DFT results

amorphous In-Ga mixed oxide with a molar In-to-Ga ratio of 1:1, Ga atom (bonded to 5 O; 3.48 Å from the defect) at an O vacancy holding one H (charge +1; as H on metal; the missing O was bonded to 2 In and 2 Ga; nearest metals In at 2.2 Å, Ga at 2.4 Å, Ga at 2.4 Å, In at 2.8 Å and Ga at 3.4 Å); LAK on r2SCAN geometries (remark: such values missed their lab check; a learned potential made the glass); nuclear quadrupole coupling constant C_Q of ⁷¹Ga 28.3 MHz
InGaZnO4 quenched into the amorphous state at 3 K ps⁻¹, Ga atom (bonded to 4 O; 3.83 Å from the defect) at interstitial H (charge -1; as a hydroxyl; nearest metals Ga at 2.4 Å, Zn at 2.6 Å, Ga at 2.6 Å, In at 2.7 Å and In at 2.9 Å); LAK on r2SCAN geometries (remark: such values missed their lab check; a learned potential made the glass; metals trap two of the electrons, and in HSE06 such forms are almost never as stable as charge +1; includes a lasting rearrangement of the glass); nuclear quadrupole coupling constant C_Q of ⁷¹Ga 21.7 MHz
non-crystalline In–Ga–Zn oxide with [In]:[Ga]:[Zn] = 1:3:2, Ga atom (bonded to 4 O; 3.45 Å from the defect) at an O vacancy holding one H (charge +1; as H on metal; the missing O was bonded to 3 Ga; nearest metals Ga at 1.7 Å, Ga at 2.0 Å, Ga at 2.2 Å, Ga at 3.5 Å and Ga at 3.5 Å); HSE06 on r2SCAN geometries (remark: such values missed their lab check; a learned potential made the glass); nuclear quadrupole coupling constant C_Q of ⁷¹Ga -7.9 MHz
non-crystalline In–Ga–Zn oxide with [In]:[Ga]:[Zn] = 2:1:1, Ga atom (bonded to 4 O at 1.79 to 1.90 Å), sample 7, generated by quenching, no defect introduced; DFT-r2SCAN (remark: such values missed their lab check; a learned potential made the glass); nuclear quadrupole coupling constant C_Q of ⁷¹Ga -16.0 MHz; quadrupole asymmetry parameter η 0.60
glassy Ga2O3, Ga atom (bonded to 5 O; to 6 O without the defect; 3.34 Å from the defect) at interstitial H (charge +1; as a hydroxyl; nearest metals Ga at 2.4 Å, Ga at 2.5 Å, Ga at 2.8 Å, Ga at 3.3 Å and Ga at 3.3 Å); HSE06 on r2SCAN geometries (remark: such values missed their lab check; a learned potential made the glass; includes a lasting rearrangement of the glass); nuclear quadrupole coupling constant C_Q of ⁷¹Ga 20.9 MHz
amorphous In-Ga-Zn oxide (In:Ga:Zn = 1:4:1), Ga atom (bonded to 5 O; 3.21 Å from the defect) at an O vacancy holding one H (charge +1; as H on metal; the missing O was bonded to 3 Ga; nearest metals Ga at 1.8 Å, Ga at 2.3 Å, Ga at 2.8 Å, Ga at 3.0 Å and Ga at 3.1 Å); DFT-r2SCAN (remark: such values missed their lab check; a learned potential made the glass); nuclear quadrupole coupling constant C_Q of ⁷¹Ga 7.3 MHz; quadrupole asymmetry parameter η 0.71
amorphous Ga-Zn mixed oxide with a molar Ga-to-Zn ratio of 2:1, Ga atom (bonded to 4 O at 1.81 to 1.89 Å), sample 1, generated by quenching, no defect introduced; LAK on r2SCAN geometries (remark: such values missed their lab check; a learned potential made the glass); nuclear quadrupole coupling constant C_Q of ⁷¹Ga 17.3 MHz
amorphous Ga-Zn mixed oxide with a molar Ga-to-Zn ratio of 1:2, Ga atom (bonded to 4 O at 1.83 to 1.88 Å) (the 3rd highest in coupling of 3 such), sample 2, generated by quenching, no defect introduced; LAK on r2SCAN geometries (remark: such values missed their lab check; a learned potential made the glass); nuclear quadrupole coupling constant C_Q of ⁷¹Ga -10.6 MHz
non-crystalline In–Ga–Zn oxide with [In]:[Ga]:[Zn] = 2:2:1, Ga atom (bonded to 4 O at 1.83 to 1.87 Å), sample 7, generated by quenching, no defect introduced; HSE06 on r2SCAN geometries (remark: such values missed their lab check; a learned potential made the glass); nuclear quadrupole coupling constant C_Q of ⁷¹Ga -7.9 MHz
amorphous Ga-Zn mixed oxide with a molar Ga-to-Zn ratio of 5:1, Ga atom (neighbours O at 1.82, 1.89, 1.91 and 1.92 Å; nearest metal Ga at 3.11 Å; 1.91 Å from the defect) at an O vacancy (charge +2; the missing O was bonded to 4 Ga; nearest metals Ga at 1.9 Å, Ga at 2.1 Å, Ga at 2.2 Å, Ga at 2.4 Å and Ga at 3.6 Å); DFT-r2SCAN (remark: such values missed their lab check; a learned potential made the glass); nuclear quadrupole coupling constant C_Q of ⁷¹Ga -20.8 MHz; quadrupole asymmetry parameter η 0.31